First-principles data

formula & symmetry & functional & reflectivity at 450 nm [%] & reflectivity at 550 nm [%] & reflectivity at 633 nm [%] & reflectivity at 650 nm [%] \\
\hline
TiN & R3m, rhombohedral & DFT (r2SCAN) & 33 & 54 & 58 & 59 \\